Calculated properties

| Crystal | Space group | Case | Method | Remark | Result | experimental value |
|---|---|---|---|---|---|---|
| ZrWMo | Imma | - | PBEsol | - | near-Fermi-level density of states (DOS, window half-width ≈ 0.2 eV) 0.502 states/eV per atom | - |
| hexagonal MoReS4 | P-6m2, no. 187 | - | LDA (VWN) | - | near-Fermi-level density of states (DOS, window half-width ≈ 0.2 eV) 0.608 states/eV per atom | - |
| orthorhombic CaZn2PBi | Pmmm, no. 47 | - | PBEsol | - | near-Fermi-level density of states (DOS, window half-width ≈ 0.2 eV) 0.201 states/eV per atom | - |
| hexagonal LiAl3 | P6_3/mmc, no. 194 | - | r2SCAN | doubtful | near-Fermi-level density of states (DOS, window half-width ≈ 0.2 eV) 0.334 states/eV per atom | - |
| HfZr | P-6m2 | - | r2SCAN | - | near-Fermi-level density of states (DOS, window half-width ≈ 0.2 eV) 0.751 states/eV per atom | - |
| YCoGa5 | P4/mmm | - | r2SCAN | - | near-Fermi-level density of states (DOS, window half-width ≈ 0.2 eV) 0.265 states/eV per atom | - |
| cubic Mn3Ge | Pm-3m, no. 221 | - | SCAN | - | near-Fermi-level density of states (DOS, window half-width ≈ 0.2 eV) 0.845 states/eV per atom; spin polarisation near the Fermi level -78.33 %; maximum site-projected spin moment 2.341 Bohr magnetons | Mn3Ge (D0_19, P63/mmc): ordered moment 2.4 μB (for Mn, 77 K, composition Mn3.4Ge) |
| trigonal Pd2Pb3 | P-3m1, no. 164 | - | PBE | - | near-Fermi-level density of states (DOS, window half-width ≈ 0.2 eV) 0.446 states/eV per atom | - |
| Au3AgIn | P3m1 | -2% biaxial strain in the (0001) plane | PBE+D3 | - | near-Fermi-level density of states (DOS, window half-width ≈ 0.2 eV) 0.333 states/eV per atom; average in-plane stress (tensile positive) -0.944 GPa | - |
| tetragonal Fe6PdNi | P4/mmm, no. 123 | -4.5% biaxial strain in the (001) plane | optB88-vdW | - | near-Fermi-level density of states (DOS, window half-width ≈ 0.2 eV) 1.075 states/eV per atom; spin polarisation near the Fermi level -50.74 %; maximum site-projected spin moment 2.590 Bohr magnetons | - |
| monoclinic Ni3PdGe4 | Pm, no. 6 | - | PBE | - | near-Fermi-level density of states (DOS, window half-width ≈ 0.2 eV) 0.355 states/eV per atom | - |
| trigonal PtNiCu | P3m1, no. 156 | - | r2SCAN | - | near-Fermi-level density of states (DOS, window half-width ≈ 0.2 eV) 0.820 states/eV per atom; average Fermi velocity 3.959 10⁵ m/s; spin polarisation near the Fermi level -59.87 %; maximum site-projected spin moment 0.819 Bohr magnetons | - |
| C54 TiSi2 | - | +1% biaxial strain in the (001) plane | LDA | - | near-Fermi-level density of states (DOS, window half-width ≈ 0.2 eV) 0.359 states/eV per atom; E_strained − E_unstrained 2.781 meV atom⁻¹; average in-plane stress (tensile positive) 3.309 GPa | - |
| tetragonal In3AsSb2 | I4/mmm, no. 139 | -4.5% biaxial strain in the (001) plane, other dimensions held | LDA | doubtful: the k-mesh, or the interpolation on it, may be too coarse | near-Fermi-level density of states (DOS, window half-width ≈ 0.2 eV) 0.537 states/eV per atom | - |
| orthorhombic Pt3Fe2Ni | Pmm2, no. 25 | on the lattice of Mn3Fe2Ni | PBEsol | - | near-Fermi-level density of states (DOS, window half-width ≈ 0.2 eV) 1.089 states/eV per atom; spin polarisation near the Fermi level 28.65 %; maximum site-projected spin moment 1.879 Bohr magnetons | - |
| MoCoZn2 | P4/mmm | +6.75% shear strain between [001] and [110] | WC | - | near-Fermi-level density of states (DOS, window half-width ≈ 0.2 eV) 1.138 states/eV per atom; average Fermi velocity 2.520 10⁵ m/s; spin polarisation near the Fermi level -53.21 %; maximum site-projected spin moment 1.458 Bohr magnetons | - |